Calculated properties

## Hg3S2Se (C2), biaxial ε∥ = +2%, (001) plane
PBE+D3(BJ) results
lattice constant a: 7.426 Å
lattice parameter b: 4.314 Å
unit-cell edge length c: 18.93 Å
density: 8.159 g cm⁻³
mean nearest-neighbour (NN) spacing: 2.422 Å
shortest bond length from S to its first coordination sphere: 2.389 Å

## ZrPtCo5Ge6 (Cmm2)
PBE results
electronic density of states near the Fermi level (within about 0.4 eV): 0.677 states/eV per atom